CaZn2Sb2, (10-11) film, about 14 Å thick, with Cd for the outermost Zn by vdW-DF-cx => computed direct band gap 0.622 eV
Ti3Ta2NbC6 in C2/m, (100) surface, 4.7 Å film by DFT-PBEsol => electron work function 4.11 eV
WC-type MoN in P-6m2, (11-20) surface, 5.7 Å film by DFT-PBEsol => density of electronic states g(E) within roughly 0.2 eV on either side of the Fermi level 0.481 states/eV per atom
rhombohedral BiNbLi$_{2}$O$_{6}$ in R3, neutral Li vacancy (3-fold site), 40-site supercell by DFT (r2SCAN) => computed energy gap between occupied and unoccupied states 0.000 eV
trigonal TaCr$_{3}$CN$_{3}$ in P3m1, B dopant on a C site, 1 of 4 replaced by DFT-PBEsol => substitutional energy 0.53 eV
trigonal Ga$_{6}$N$_{5}$P in P3m1, O dopant on a N site (site 3 of 5), dopant: O, 20% by DFT (LDA) => density of electronic states g(E) within roughly 0.4 eV on either side of the Fermi level 0.134 states/eV per atom
monoclinic ZrHf$_{2}$S$_{2}$Se$_{4}$ in Cm, 2D form, layer number N = 1 by PBE0@PBE => VBM depth below vacuum 6.45 eV
monoclinic BAl$_{3}$N$_{4}$ in Pm by DFT-PBEsol => average ε$_{∞}$ 4.785, polarization-averaged long-wavelength refractive index 2.187
monoclinic CdSe$_{2}$O$_{5}$ in C2/c, (0 0 1) slab, slab thickness = 7.8 Å by PBEsol+D3 => VBM depth below vacuum 6.52 eV
Ga2O3 in Ia-3, H substituting for O, 1 in 24 by r2SCAN+rVV10 => substitutional energy 5.83 eV
orthorhombic Cu$_{2}$SrO$_{3}$ in Cmmm by DFT-PBEsol => density of electronic states g(E) within roughly 0.2 eV on either side of the Fermi level 0.305 states/eV per atom
greenockite (CdS) by PET-MAD-S 1.6 (machine-learned potential) => ΔE$_{f}$ -0.83 eV atom⁻¹ [lab value: formation enthalpy = -161.9 kJ/mol, or -0.839 eV/atom (single crystal, 298 K)]
tetragonal PbLa$_{2}$S$_{4}$ in I-42d, Au dopant on a Pb site, 1 of 4 replaced by LAK => computed largest eigenvalue gap in the neighborhood of the Fermi level 1.817 eV, computed energy gap between occupied and unoccupied states 0.000 eV
HfSSe, 2D form by hybrid DFT (HSE06) => E$_{vac}$ − E$_{CBM}$ 4.73 eV
rhombohedral ScSbSe$_{2}$Te in R3m, 2D form, layer number N = 1 by MACE-MPA-0+D3(BJ) (machine-learned potential) => cleavage energy 0.55 J/m2
orthorhombic Cd$_{4}$STe$_{3}$ in Pmm2 by PBEsol+D3 => electron effective mass 0.06 m_e
hexagonal close-packed Al, neutral N interstitial, 36-site supercell by DFT-PBEsol => maximum atomic displacement in the host lattice 0.169 Å
monoclinic Cs$_{2}$S$_{3}$ in Cc, P dopant on a S site (4-fold site), 1 of 18 replaced by PBE+D3 => total spin magnetic moment of the cell 1 Bohr magnetons, maximum local spin moment 0.200 Bohr magnetons
rhombohedral GaInO$_{2}$ in R3m, 2D form, layer number N = 1 by DFT (LDA) => computed direct band gap 1.583 eV
1T-TiTe2 in P-3m1, Sb substituting for Te, 1 in 18 by PBE+D3(BJ) => density of electronic states g(E) within roughly 0.4 eV on either side of the Fermi level 0.505 states/eV per atom
trigonal Mo$_{3}$TiC$_{2}$N$_{2}$ in P3m1 by DFT-PBEsol => density 8.062 g/cm3, mean NN distance 2.148 Å, cell parameter a 2.869 Å, cell parameter along the c axis 11.20 Å, average nearest-neighbor distance around N (CN = 6) 2.173 Å, average nearest-neighbor distance around C (CN = 6) 2.166 Å
orthorhombic ZrSi$_{2}$ in Fddd, (1 1 0) slab, slab thickness = 11.0 Å by DFT-PBEsol => density of electronic states g(E) within roughly 0.2 eV on either side of the Fermi level 0.430 states/eV per atom
zinc-blende AlP in F-43m, (110) surface, 3.8 Å film by PBE+D3 => VBM depth below vacuum 5.83 eV
cubic K in Im-3m, (1 1 0) slab, slab thickness = 18.7 Å by WC (remark: doubtful: it includes the strain energy of another functional's geometry) => surface energy 0.11 J/m2 [lab value: K (bcc, Im-3m): mean surface energy = 0.149 J/m²]